Simulation summary

Compound	Case	Functional	Remark	Result
amorphous In-Ga-Zn oxide (In:Ga:Zn = 1:4:1)	Zn atom (bonded to 4 O; 2.56 Å from the defect) at an O vacancy holding two H (charge +2; as one H on metal and a hydroxyl; the missing O was bonded to 2 Ga and 1 Zn; nearest metals Ga at 1.8 Å, Ga at 1.9 Å, Zn at 2.6 Å, Ga at 2.9 Å and Ga at 3.7 Å)	DFT-r2SCAN	such values missed their lab check; a learned potential made the glass	C_Q(⁶⁷Zn) 26.2 MHz; EFG asymmetry parameter η 0.53
amorphous indium-zinc oxide (1:2 In:Zn)	Zn atom (bonded to 4 O at 1.90 to 2.15 Å), defect-free, melt-quenched sample 4	LAK on r2SCAN geometries	such values missed their lab check; a learned potential made the glass	C_Q(⁶⁷Zn) 27.6 MHz
amorphous Ga-Zn oxide (Ga:Zn = 1:5)	Zn atom (bonded to 4 O; 3.53 Å from the defect) at interstitial H (charge +1; as a hydroxyl; nearest metals Zn at 2.4 Å, Zn at 2.4 Å, Zn at 2.5 Å, Zn at 2.5 Å and Zn at 2.7 Å)	HSE06 on r2SCAN geometries	such values missed their lab check; a learned potential made the glass	C_Q(⁶⁷Zn) 32.5 MHz
amorphous indium-zinc oxide (1:5 In:Zn)	Zn atom (bonded to 4 O; 3.62 Å from the defect) at interstitial H (charge -1; as H on metal; nearest metals Zn at 1.6 Å, Zn at 1.9 Å, Zn at 2.1 Å, Zn at 3.0 Å and Zn at 3.1 Å)	DFT-r2SCAN	such values missed their lab check; a learned potential made the glass; usually not the lowest form at this charge	C_Q(⁶⁷Zn) -15.7 MHz; EFG asymmetry parameter η 0.70
amorphous indium-zinc oxide (2:1 In:Zn)	Zn atom (bonded to 4 O; 3.67 Å from the defect) at an O vacancy holding one H (charge -1; as H on metal; the missing O was bonded to 2 In and 2 Zn; nearest metals Zn at 1.8 Å, In at 1.8 Å, Zn at 2.3 Å, In at 2.3 Å and Zn at 3.3 Å)	DFT-r2SCAN	such values missed their lab check; a learned potential made the glass; the structure isn't a minimum in HSE06; it may ionize in a larger cell; metals trap two of the electrons, and in HSE06 such forms are almost never as stable as charge +1	C_Q(⁶⁷Zn) -20.2 MHz; EFG asymmetry parameter η 0.84
amorphous gallium-zinc oxide (2:1 Ga:Zn)	Zn atom (bonded to 3 O; to 4 O without the defect; 2.58 Å from the defect) at an O vacancy (charge 0; the missing O was bonded to 2 Ga and 1 Zn; nearest metals Ga at 1.5 Å, Ga at 1.7 Å, Zn at 2.6 Å, Zn at 3.2 Å and Ga at 3.6 Å)	HSE06 on r2SCAN geometries	such values missed their lab check; a learned potential made the glass	C_Q(⁶⁷Zn) 55.7 MHz
a-InGaZnO4	Zn atom (with a share of the trapped electrons; neighbours O at 2.00, 2.11 and 2.12 Å; nearest metal Zn at 2.53 Å; 1.54 Å from the defect) at an O vacancy with one H 3.5 Å away (charge -1; as H on metal; the missing O was bonded to 3 In and 1 Zn; the metals nearest to the vacant site are Zn at 1.5 Å, Zn at 1.7 Å, Zn at 1.8 Å, Zn at 2.4 Å and Zn at 3.2 Å)	HSE06 on r2SCAN geometries	such values missed their lab check; a learned potential made the glass; metals trap two of the electrons, and in HSE06 such forms are almost never as stable as charge +1; includes a lasting rearrangement of the glass	C_Q(⁶⁷Zn) -14.8 MHz; EFG asymmetry parameter η 0.51
amorphous In-Zn oxide (In:Zn = 1:3)	Zn atom (bonded to 4 O at 1.95 to 2.07 Å), defect-free, quenched sample 7	LAK on r2SCAN geometries	such values missed their lab check; a learned potential made the glass	C_Q(⁶⁷Zn) -20.5 MHz